Computed values

PbBeS2 (R-3m) (at 1.5 GPa) was studied in r2SCAN+rVV10, where its calculated band gap Eg equals 0.00 eV. Within r2SCAN meta-GGA, anatase HfO2 (I41/amd) is found to have a calculated band gap Eg of 5.05 eV. In the lab, HfO2 (phase not stated) shows a band gap of 5.8 eV. rhombohedral ordered Cd0.5Zn0.5Te (R3m, #160) (-3% equibiaxial strain in (0001), other strain components zero) was studied in HSE06@PBE, where its calculated band gap Eg equals 1.74 eV. tetragonal AgAlMg2Te4 (I-42m, #121) was studied in DD-r2SCANH, where its calculated band gap Eg equals 3.03 eV.